the gas-phase protolysis Ti(N(CH3)2)2Cl2 + N2H4 → Ti(N(CH3)2)2(NH2NH)Cl + HCl / PBE0-D3(BJ)//ωB97X-D3(BJ) (remark: the same calculation in ωB97M-V missed its lab check on activation energies; DFT didn't confirm the whole path) / ΔHTS (298 K, singlet, step 1 of 2, vs. separated reactants): 4.4 kJ/mol
the gas-phase oxidative addition MoCl4 + GeH4 → MoH(GeH3)Cl4 / ωB97M-V//ωB97X-D3(BJ) (remark: this method missed its lab check on activation energies; part of the path wasn't followed, so the barrier may be higher) / enthalpy of the singlet transition state relative to the separated reactants at 298 K: 135.3 kJ/mol
homogeneous gas reaction in which SnH2Cl2 and AlH3 swap ligands to yield SnH3Cl and AlH2Cl / CCSD(T)//ωB97X-D3(BJ) (remark: not checked against measurements; part of the path wasn't followed, so the barrier may be higher; its basis overbinds saddles with such heavy atoms, so the barrier is probably too low) / enthalpy of the singlet transition state relative to the separated reactants at 298 K: -50.6 kJ/mol
VOCl3 + BCl3 → V(BCl2O)Cl4 (addition, gas phase) / ωB97M-V//ωB97X-D3(BJ) (remark: not checked against measurements) / ΔHTS (298 K, singlet, step 1 of 2, vs. separated reactants): 67.1 kJ/mol
the gas-phase protolysis SiH2INH2 + NH3 → SiH2(NH2)2 + HI / r2SCAN-D4//ωB97X-D3(BJ) (remark: the same calculation in ωB97M-V missed its lab check on activation energies; a lower saddle may exist) / ΔHTS (298 K, singlet, step 2 of 2, vs. separated reactants): -6.3 kJ/mol
gas-phase ligand exchange Ru(Me-amd)2(CO)2 + AlCl3 → Ru(Me-amd)Cl(CO)2 + Al(Me-amd)Cl2, Me-amd: N,N'-dimethylacetamidinate / r2SCAN-D4//ωB97X-D3(BJ) (remark: not checked against measurements) / ΔHTS (298 K, singlet, step 1 of 2, vs. separated reactants): -139.9 kJ/mol
gas-phase protolysis Ru(C2H5)Cp(CO)2 + H2O2 → Ru(OOH)Cp(CO)2 + C2H6 / r2SCAN-D4//ωB97X-D3(BJ) (remark: the same calculation in ωB97M-V missed its lab check on activation energies) / ΔHTS (298 K, singlet, step 1 of 2, vs. separated reactants): 139.3 kJ/mol
homogeneous gas reaction in which WH3Cl2 and AlH3 swap ligands to yield WH4Cl and AlH2Cl / PW6B95-D3(BJ)//ωB97X-D3(BJ) (remark: not checked against measurements; one step's saddle wasn't found in DFT; part of the path wasn't followed, so the barrier may be higher; strong spin-orbit coupling is left out) / enthalpy of TS 1 of 2 at 298 K relative to the separated reactants, doublet surface: -140.6 kJ/mol
gas-phase ligand exchange Ir(Me-amd)(CO)2 + AlCl3 → IrCl(CO)2 + Al(Me-amd)Cl2, Me-amd: N,N'-dimethylacetamidinate / PW6B95-D3(BJ)//ωB97X-D3(BJ) (remark: not checked against measurements) / ΔHTS (298 K, singlet, step 1 of 2, vs. separated reactants): -118.2 kJ/mol
CrO2Cl2 + BCl3 → CrO(BCl2O)Cl3 (addition, gas phase) / ωB97M-V//ωB97X-D3(BJ) (remark: not checked against measurements; part of the path wasn't followed, so the barrier may be higher) / ΔHTS (298 K, singlet, step 1 of 2, vs. separated reactants): 65.1 kJ/mol
gas-phase protolysis Pt(CH3)2CpCl + HCl → Pt(CH3)CpCl2 + CH4 / ωB97M-V//ωB97X-D3(BJ) (remark: this method missed its lab check on activation energies) / ΔHTS (298 K, singlet, step 1 of 2, vs. separated reactants): 131.3 kJ/mol
gas-phase reaction Hf(CH3O)(MeCp)2(CH3) + SiH(NH2)3 → HfH(MeCp)2(CH3) + Si(NH2)3(OCH3), second reactant: a molecular model of a hydride on nitride; surface modeled: silicon nitride / PW6B95-D3(BJ)//ωB97X-D3(BJ) (remark: not checked against measurements; the saddle lies below the separated products; part of the path wasn't followed, so the barrier may be higher) / enthalpy of the singlet transition state relative to the separated reactants at 298 K: 7.6 kJ/mol